Calculated properties

Within RPBE//rev-vdW-DF2, the reaction HCOOH* → COOH* + H* on Ru(10-15) precovered with 5.9 C2H5 per nm² (1.35 nm² cell) (remark: the layer rearranges into a higher form than its reference, and a lower one may exist; the layer has a lower arrangement that the search missed; the search may have missed a lower arrangement of the layer; the reactant is unbound in this method, so this means little) is found to have a forward barrier E_a,fwd, referenced to the adsorbed reactant of 0.96 eV. Within HSE06-D3//r²SCAN+rVV10, W(CO)₆(ads) on bare monoclinic-phase HfO₂(001) (0.95 intact molecules per nm²) (remark: not checked against measurements; the surface is metastable, as it has a lower form; a bond of the surface opens) is found to have an E_ads (negative for stable adsorption) of -2.59 eV. Within rev-vdW-DF2, the band of the antisymmetric Hf-N stretch of N bonded to two C and Hf (mixed with the rock of CH3 bonded to N; symmetric N-C stretch of CH3 bonded to N; one mode per cell) at the reacting site after the step Ge-O-H* + Hf(NMe2)4 → Ge-O-Hf(NMe2)3* + HNMe2 (earlier: GeCl4 binds at O-H and loses Cl as HCl, then H2O replaces the grafted group's Cl with OH, releasing HCl (three times)) on α-cristobalite SiO₂(101) slab bearing 4.9 single silanols (≡Si-OH) per square nanometer of surface (cell covering 1.6 square nanometres) (remark: such values missed their lab check in r2SCAN+rVV10; the product may have lower forms) is found to have a harm. freq. of 528 cm-1. Within DD-PBE0 on HSE06 geometries, Rh on Al's site in α-Al2O3 (R-3c) (charge +1, spin 1/2, about C1 symmetry, nucleus: O with 3 Al at 1.86 to 2.00 Å and 1 Rh at 1.95 Å, 1.95 Å from the atom with the most spin) is found to have an isotropic ¹⁷O hyperfine constant A_iso of -5.99 MHz, an anisotropic ¹⁷O hyperfine coupling constant b (A∥ = a + 2b) of -8.70 MHz, a quadrupolar coupling constant χ of oxygen-17 of -5.10 MHz and a Voronoi atomic spin population ρ of 0.039 electrons. Within rev-vdW-DF2, an ordered monolayer of the phosphonic acid C10H6F17O3P (R-PO(OH)2 → RPO3H* + H*, R = 1H,1H,2H,2H-perfluorodecyl, H* on a surface anion) on clean monoclinic ZrO₂(001) (2-molecule cell, 2.48 molecules/nm²) (remark: this kind of calculation missed its lab check; such changes were mostly too negative; the surface may rebuild to a lower form; protons moved, so the layer isn't quite the equation's product; includes a rearrangement of the surface) is found to have a change in work function after coating, taken as the vacuum-level step with band bending neglected of -0.34 eV. Within DFT-r2SCAN, (100) cleavage through a layer of substitutional Mn on Mo sites in cubic Mo (Im3̄m) (manganese sheet concentration 2.52/nm², equivalent to 1 in every 4 primitive planar cells, neutral supercell, split at an interlayer distance of 1.58 Å) (remark: r2SCAN probably overstates the clean faces' magnetism) is found to have a maximum local magnetic moment at a rigid opening of 0.25 Å of 3.52 Bohr magnetons, a maximum local magnetic moment at a rigid opening of 0.45 Å of 3.63 Bohr magnetons, a maximum local magnetic moment at a rigid opening of 0.65 Å of 3.71 Bohr magnetons, a maximum local magnetic moment at a rigid opening of 0.9 Å of 3.77 Bohr magnetons, a maximum local magnetic moment at a rigid opening of 1.4 Å of 3.87 Bohr magnetons and a maximum local magnetic moment at a rigid opening of 2.2 Å of 3.93 Bohr magnetons. Vanadium at the Si position in beta-Si₃N₄ (charge -2, spin 3/2, about Cs symmetry, nucleus: N with 2 Si at 1.66 Å and 1 V at 2.00 Å, 2.0 Å from the atom with the most spin) was studied in DFT-HSE06, where its p-orbital spin population in the atom's PAW sphere equals -0.003 electrons. Within r²SCAN with half a core hole, an O atom (neighbours Ga at 1.83 Å (which has 4 O), Zn at 1.98 Å (5 O), Zn at 2.02 Å (4 O), In at 2.24 Å (6 O); 2.24 Å from the defect) at an O vacancy (charge +2; the missing O was bonded to 2 Ga and 2 Zn; nearest metals Ga at 2.1 Å, Zn at 2.2 Å, Zn at 2.3 Å, Ga at 2.4 Å and In at 3.4 Å) in amorphous InGaZnO4 (cooled at 3 K/ps) (remark: such values missed their lab check; a learned potential made the glass) is found to have a change in oxygen K-edge X-ray absorption onset energy from that of the same atom without the defect of -0.37 eV and a shift in the center of gravity of the O K-edge absorption relative to the same atom without the defect of -0.39 eV. An O atom (neighbours Ga at 1.94 Å (which has 4 O), In at 2.22 Å (5 O), In at 2.22 Å (5 O), In at 2.30 Å (6 O); 1.67 Å from the defect) at an O vacancy (charge +2; the missing O was bonded to 2 In, 1 Ga and 1 Zn; nearest metals In at 2.0 Å, Ga at 2.1 Å, In at 2.6 Å, Zn at 2.8 Å and Zn at 3.2 Å) in amorphous In-Ga-Zn oxide (In:Ga:Zn = 3:1:2) (1 eV broadening, energy scale calibrated to ZnO's measured peak) was studied in r²SCAN with a full core hole (remark: not checked against measurements; a learned potential made the glass; includes a lasting rearrangement of the glass), where its peak absorption cross section at the oxygen K edge (1st peak out of 2) equals 1.23 Mb and its oxygen K-edge photoabsorption cross section at peak 2 of 2 equals 0.70 Mb. Within ωB97M-V//r²SCAN+rVV10, the ligand transfer F* + AlCl(CH3)2 → Cl* + AlF(CH3)2, which hands Cl to a top In atom (originally bonded to 6 F; already with 2 Cl in place of as many F) on (011̄2) surface of InF₃ (simulation cell with a 1.17 nm² cross-section parallel to the surface) (remark: not checked against measurements; the ligand ends on another atom) is found to have an energy change of reaction, separated reactants to products after desorption of -0.24 eV. Within DFT (LDA), ZrSSe on ZrSe₂ with the Se plane at the interface (Se-Zr-S upward), AbC AbC stacking (registry given bottom first, anions in caps, strained to a shared lattice constant a) (remark: not checked against measurements; rough, as the gap is nearly or fully closed) is found to have a van der Waals gap (distance between facing atomic planes) of 2.792 Å, a dipole potential step (upper vacuum relative to lower vacuum) of 71.9 mV, a rigid-layer shear mode frequency of 22.4 cm-1 and a rigid-layer compressional mode frequency of 41.1 cm-1.